Calculated properties

Crystal & System & Functional & Change in outward dipole moment per cell from the initial surface to the transition state [e Å] & TS Hirshfeld charge (reacting Si atom) [e] & TS Hirshfeld charge (reacting Br atom) [e] & TS Hirshfeld charge (reacting F atom) [e] & TS Hirshfeld charge (reacting H atom) [e] & Change in outward dipole moment per cell after the reaction step and removal of any gaseous product, relative to the surface before the step [e Å] \\
\hline
Si(111), with one Br on each top Si atom & etch step (*Si)3SiBr + HF(g) → (*Si)3SiF + HBr(g) (HF replacing Br), 1.15 nm² cell & r2SCAN+rVV10 & 0.01 & 0.14 & -0.05 & -0.11 & 0.08 & -0.06 \\